Simulation summary

Crystal, Symmetry, System, Functional, Calculated band-gap energy [eV]
ScPtNiGa, P-6m2, "(11-20) surface, 4.1 Å film", r²SCAN, 0.00
orthorhombic WPd3, Pmmn, "(100)-oriented surface, film 9.0 angstroms in thickness", GGA-PBEsol, 0.00